Simulation summary

[DFT-PBEsol] Hf2TaAlC4 (No. 47): calculated band gap Eg = 0.00 eV
[DFT-HSE06] Rb2AuF (No. 166): calculated min. direct gap = 3.128 eV
[DFT (LDA)] ZnGeSe3 (No. 148) (remark: doubtful: it relaxed to a cell whose proportions differ from the given one's by over 8%): elastic stiffness constant C33 = 35.27 GPa, elastic stiffness constant C44 = 4.50 GPa, νH = 0.340
[DFT-HSE06] K4GaBr5 (No. 79), biaxially strained by +3% in the (001) plane, cell otherwise fixed: calculated band gap Eg = 4.47 eV